Calculated properties

Mg4NiO5 [#139] | r2SCAN+U | formation energy per atom: -2.69 eV per atom
Sc8O [#164] | DFT-r2SCAN | formation energy per atom: -0.70 eV per atom
TlW3Re3Se8 [R3] | DFT-HSE06 | formation energy per atom: -0.45 eV per atom
Cs3Nb2SbO6F6 [#13] | DFT-r2SCAN | formation energy per atom: -2.84 eV per atom
Re8B [#164], non-spin-polarized | DFT-r2SCAN | formation energy per atom: 0.03 eV per atom
NbP [I41md] | DFT-r2SCAN | formation energy per atom: -1.11 eV per atom
LaMgAlS4 [#74] | DFT-r2SCAN | formation energy per atom: -1.67 eV per atom
RbSc2NbO6 [#12] | PBE0 | formation energy per atom: -3.11 eV per atom
V6MnFe3 [R-3m] | DFT-r2SCAN | formation energy per atom: -0.06 eV per atom
TaWAs2 [P-6m2] | DFT-r2SCAN | formation energy per atom: -0.24 eV per atom
PdPtS3 [#2] | r2SCAN+rVV10 | formation energy per atom: -0.26 eV per atom
Ca2PbSiO4I2 [#2] | r2SCAN+rVV10 | formation energy per atom: -2.52 eV per atom